{"formula": "aqueous Zr-O scission with the HF/H3O⁺ pair as the etchant (ZrF3-OZr(OH)3 cluster for ZrO2)", "case": "3 further explicit waters, etchant at 1 mol/L, its parts already together, a path on which the metal first binds the new group", "xc": "PBE0-D3(BJ)/SMD//B3LYP-D4", "remark": "this method missed its lab check; the change with temperature is unreliable; the metal has fewer neighbors than in many solids, so may react far more easily than its film; the metal may hold too few waters; ωB97M-V's barriers on metals are below measured ones; forms with a further bridge, which can be much lower, were left out", "log10 of the per-bond transition state theory rate in s⁻¹ at 80 °C with 1 M preformed etchant complex": 5.1}
{"formula": "bare W(110)", "case": "reaction HfCp(NMe2)3 → C11H22HfN3* + H* (by C-H scission; HfCp(NMe2)3 = (cyclopentadienyl)tris(dimethylamido)hafnium) at a full inhibitor layer of isopropanol (bound by iPrOH → C3H7O* + ½ H2; 4.0 per nm²), less one molecule per cell,, 1.48 nm² cell, gas at 10 Pa", "xc": "transition-state theory on r2SCAN+rVV10", "remark": "not checked against measurements; a structure isn't fully relaxed; an unconfirmed saddle; with estimated vibrations", "log10(k_rev/s⁻¹) at 250 °C": 6.8}
{"formula": "SiH3(NMe2) adsorbed on bare InP(110)", "case": "coverage 0.68 per nm², intact", "xc": "r2SCAN+rVV10", "adsorbate charge state from Bader charge analysis (net charge, electron gain negative) [e]": 0.01, "adsorption-induced change in vacuum level, ΔE_vac [eV]": -0.59}
{"formula": "a-In–Ga–Zn–O with cation ratio In:Ga:Zn = 5:1:3", "case": "O atom (neighbours Ga at 1.86 Å (which has 4 O), Zn at 1.99 Å (4 O), In at 2.20 Å (6 O), In at 2.22 Å (5 O); 3.96 Å from the defect) at an O vacancy holding one H (charge +1; as H on metal; the missing O was bonded to 3 In and 1 Zn; nearest metals In at 2.0 Å, In at 2.2 Å, Zn at 2.2 Å, In at 2.7 Å and In at 3.5 Å)", "xc": "LAK on r2SCAN geometries", "remark": "such values missed their lab check; a learned potential made the glass", "electric quadrupole coupling constant C_Q of the O-17 nucleus [MHz]": -3.07, "asymmetry η_Q of the quadrupole coupling tensor": 0.23}
{"formula": "interstitial O in amorphous In-Ga-Zn oxide (In:Ga:Zn = 2:3:1)", "case": "at a site where it rests at charge 0 as a peroxide ion, with O bonded to Ga at 1.97 Å, In at 2.33 Å, In at 2.58 Å, and O bonded to In at 2.29 Å, In at 2.43 Å", "xc": "HISS", "remark": "a learned potential made the glass; not checked against measurements, and a related check on crystals missed; a single hole may be bound too weakly; one site in one model", "U_eff [eV]": -0.19}
{"formula": "amorphous indium-zinc oxide (1:5 In:Zn)", "case": "H atom (of a hydroxyl; nearest O at 0.970 and 2.47 Å; its O has Zn at 2.06 Å (which has 4 O), Zn at 2.07 Å (4 O), Zn at 2.09 Å (4 O)) at interstitial H (charge +1; as a hydroxyl; nearest metals Zn at 2.4 Å, Zn at 2.5 Å, Zn at 2.5 Å, Zn at 2.6 Å and Zn at 2.7 Å)", "xc": "LAK on r2SCAN geometries", "remark": "such values missed their lab check, which had only other elements; a learned potential made the glass; includes a lasting rearrangement of the glass", "C_Q(²H) [MHz]": 0.293, "asymmetry η_Q of the quadrupole coupling tensor": 0.05}
{"formula": "SrZrO3 with the perovskite structure", "case": "(001) film at -2% biaxial strain, space group P21/m", "xc": "r2SCAN+rVV10", "remark": "not checked against measurements", "effective co-ordination number of zirconium": 6, "maximum atomic displacement of Zr relative to its ideal position [Å]": 0.00, "maximum atomic displacement of O relative to its ideal position [Å]": 0.50}
{"formula": "HfO2", "sg": "Pca21", "case": "interstitial Ti, in the growth that favours it most, with chemical potentials relative to the elements of -0.22 eV for Ti", "xc": "r2SCAN with HSE06 band edges", "remark": "a lower state may be missing; not checked against measurements", "defect formation energy E^f for a mid-gap Fermi level [eV]": 2.02}
{"formula": "aluminium (Al)", "sg": "Fm-3m, #225", "case": "substrate-free layer, 0.69 nm thick, parallel to the (111) plane, 3 atomic layers, 300 K, current along [10-1]", "xc": "RPBE on rescaled r2SCAN geometries", "remark": "not checked against measurements", "width-normalised Sharvin conductance G_Sh/W [G₀/nm]": 10.7, "ballistic electrical conductance divided by cross-section area [×10¹⁵ S/m²]": 1.18, "per-area ballistic conductance ratio (G/A)/(G/A)_bulk": 0.818, "fraction of bulk conductivity at the same constant scattering time": 0.686}
{"formula": "amorphous gallium-zinc oxide (1:1 Ga:Zn)", "case": "Zn atom (neighbours O at 1.88, 1.94 and 2.04 Å; H at 1.68 Å; nearest metal Zn at 2.76 Å; 1.68 Å from the defect) at an O vacancy holding one H (charge 0; as H on metal; the missing O was bonded to 2 Ga and 1 Zn; nearest metals Ga at 1.6 Å, Ga at 2.0 Å, Zn at 2.2 Å, Ga at 3.3 Å and Ga at 3.5 Å)", "xc": "r2SCAN", "remark": "a learned potential made the glass; it may ionize in a larger cell; this form is never the stable one in HSE06", "l = 0 component of the spin population in the atom's PAW augmentation sphere [electrons]": 0.013, "p contribution to the atom's net spin in its projector augmented-wave (PAW) sphere [electrons]": 0.018, "spin-up minus spin-down d occupation in the atom's PAW sphere [electrons]": 0.006}
{"formula": "YAG (yttrium aluminium garnet)", "sg": "Ia-3d, #230", "case": "Mg_{Y}, in the growth that favours it most, with chemical potentials relative to the elements of -4.85 eV for Mg and -8.19 eV for Y", "xc": "r2SCAN with HSE06 band edges", "remark": "not checked against measurements", "formation energy at the VBM for charge state +1 [eV]": 2.13, "formation energy at the VBM for charge state -1 [eV]": 3.89, "defect formation energy E^f for a mid-gap Fermi level [eV]": 0.76}
{"formula": "I⁻ production by DEA to gas-phase SnFI with SnF as the neutral fragment", "xc": "PBE0-D3(BJ)//ωB97X-D3(BJ)", "remark": "not checked against measurements", "E_th (thermochemical, 0 K) [eV]": -0.13}
{"formula": "the reaction cyclo[CH(O)CH2CH2CHCHCH2CH2CH]* + O* → cyclo[CCH2CH2CHCH(O)CH2CH2CH]* + OH* on Ir(211)", "xc": "rev-vdW-DF2", "remark": "not checked against measurements", "reaction energy with each species adsorbed separately [eV]": -0.36}
{"formula": "gaseous In(vinyl)3⁺", "case": "doublet, cation of: trivinylindium", "xc": "ωB97X-D3(BJ)", "ZPE [eV]": 3.349}
{"formula": "the reaction HCl* → Cl* + H* on Rh(111) precovered with 6.0 I per nm²", "case": "1.01 nm² cell", "xc": "rev-vdW-DF2", "remark": "this method missed its lab check on clean surfaces' barriers; it binds differently on the clean surface; the clean surface's value is doubtful", "ΔE_a,app (covered − clean), with gas-phase reference states [eV]": 0.06}
{"formula": "amorphous Si3N4 with 4.3×10¹⁴ cm⁻² NH2 and 4.3×10¹⁴ cm⁻² NH", "case": "reaction N-H* + MoCl5 → N-MoCl4* + HCl at a full inhibitor layer of octylphosphonic acid (bound by OctPO3H2 + NH2* → PC8H18O3* + NH3; 4.3 per nm²), 1.16 nm² cell, gas at 10 Pa", "xc": "transition-state theory on HSE06-D3(BJ)//r2SCAN+rVV10", "remark": "not checked against measurements; from a constrained structure, not a true saddle; its edge-sharing tetrahedra may be unusually reactive; one patch of a glass that a learned potential made; other bonds change too; the slab has a lower form; with estimated vibrations", "log10(k/s⁻¹) from the adsorbed state at 400 °C": -23.1}
{"formula": "α-quartz silicon(IV) oxide", "case": "F_{O}-Vac_{Si} pair, charge 0, spin 1/2, about C1 symmetry", "xc": "DD-PBE0 on HSE06 geometries", "net spin magnetization summed over all F sites [electrons]": 0.00, "net spin magnetization summed over all O sites [electrons]": 1.00, "net spin magnetization summed over all Si sites [electrons]": 0.00}
{"formula": "gaseous Mo(CH3O)(OH)Br2", "xc": "PW6B95-D3(BJ)//ωB97X-D3(BJ)", "remark": "the singlet is spin-contaminated, so the true gap may be twice this", "E_S − E_T [kJ/mol]": 32.0}
{"formula": "IGZO (ZnInGaO4)", "sg": "R3m, #160", "case": "Hf_{In}, ordered model, charge +1, no free-carrier scattering, 1e20 defects/cm³", "xc": "r2SCAN + T-matrix and Boltzmann transport", "remark": "this method missed its lab check on dopants that give free carriers; the defect's scattering is probably a little low; the real, disordered material conducts heat much less well", "mean phonon-defect scattering rate at 0.5 THz (force-constant perturbation only) [ns⁻¹]": 0.0032, "mean phonon-defect scattering rate at 1 THz (force-constant perturbation only) [ns⁻¹]": 0.052, "mean phonon-defect scattering rate at 1.5 THz (force-constant perturbation only) [ns⁻¹]": 8.0, "mean phonon-defect scattering rate at 2 THz (force-constant perturbation only) [ns⁻¹]": 0.94, "mean phonon-defect scattering rate at 3 THz (force-constant perturbation only) [ns⁻¹]": 29, "mean phonon-defect scattering rate at 4 THz (force-constant perturbation only) [ns⁻¹]": 32}
{"formula": "antipolar orthorhombic Pbca Hf0.5Zr0.5O2 with cation fractions of 3.12% gallium and 3.12% tantalum", "case": "stress-free, one quasi-random Hf15Zr15GaTaO64 cell", "xc": "r2SCAN+rVV10", "remark": "not checked against measurements", "shortest cell edge in the pseudocubic setting [Å]": 5.002, "intermediate pseudo-cubic cell parameter [Å]": 5.056, "max(a_pc, b_pc, c_pc) [Å]": 5.224}
{"formula": "MoSi2", "sg": "I4/mmm", "case": "free-standing 0.78 nm thick (001) film, 6 atomic layers, both faces Si-terminated and cut 1.29 Å above the next Mo layer, with 9.7 H atoms/nm² adsorbed in an ordered layer on the top face, 300 K, current along [010]", "xc": "r2SCAN", "remark": "not checked against measurements", "width-normalised Sharvin conductance G_Sh/W [G₀/nm]": 5.84, "ballistic electrical conductance divided by cross-section area [×10¹⁵ S/m²]": 0.579, "per-area ballistic conductance ratio (G/A)/(G/A)_bulk": 5.35, "fraction of bulk conductivity at the same constant scattering time": 3.29}
{"formula": "orthorhombic HfO2(100) slab supported on non-crystalline SiO2", "case": "mean line of the regular O atoms inside the amorphous SiO2 in a stack", "xc": "PBEsol on HSE06 geometries", "remark": "one small model of the interface", "atom-to-atom standard deviation σ of the O 1s chemical shift (initial state) [eV]": 0.16}
{"formula": "decomposition of adsorbed CH3CO to adsorbed CH3 and adsorbed CO on the Mo(111) surface", "xc": "harmonic transition-state theory on RPBE//rev-vdW-DF2", "lg(k_fwd/s⁻¹) at 200 °C": 6.8, "lg(k_fwd/s⁻¹) at 300 °C": 8.0, "lg(k_fwd/s⁻¹) at 400 °C": 8.8, "log10 k_b (s⁻¹ per site, unit coverages) at 300 °C": 4.3}
{"formula": "gallium monophosphide (GaP)", "case": "O_{P}", "xc": "HSE06", "remark": "this method missed its lab check on levels", "zero-phonon line (ZPL) for hole capture at q = 0 [eV]": 1.40, "reorganization energy for hole capture by the q = 0 defect [eV]": 0.36, "⟨ħω⟩ (h⁺ capture, initial q = 0) [meV]": 20, "Huang–Rhys factor (lower bound) for hole capture in the 0 charge state": 18.1, "classical barrier height E_b for nonradiative h⁺ capture at q = 0 [eV]": 0.75, "luminescence band maximum for radiative capture of a hole by the defect with charge 0 [eV]": 1.04}